- SrB2C2 [I4/mcm]: r²SCAN hole mass (harmonic mean over directions) 0.517 m_e, highest zone-centre vibration of the computed cell 1249 cm⁻¹
- Rh₂W [Cmcm]: optB88-vdW volume 15 Å³ per atom
- AlAuTa₂ [Cmm2], cell parameters taken from Ta₂AuZn: GGA-PBEsol (remark: doubtful) electron-phonon coupling constant λ 0.393
- Sn₂ZrS₃Se₃ [P3m1], under uniaxial strain of -0.75% in the [112̄0] direction: r2SCAN+D3(BJ) mean transverse strain 0.180 %
- V₂GeN [P6₃/mmc]: r2SCAN+SOC density of states within about 0.2 eV of the Fermi level 0.843 states/eV per atom
- manganese monotelluride (MnTe) [P4₂/mnm]: HSE03 (remark: not the ground state) largest spin moment on one atom 4.549 μB [experimental value: MnTe (NiAs type, P63/mmc): ordered moment 5 μB (for Mn)]
- LiRuAs [P-62m]: optB88-vdW volume 15 Å³ per atom
- AlIn₄P₄As [Imm2], +3% (010) biaxial strain, out-of-plane dimension fixed: PET-OMAD-S (machine-learned potential) energy relative to the unstrained cell 20.08 meV/atom, mean in-plane stress, positive in tension 4.090 GPa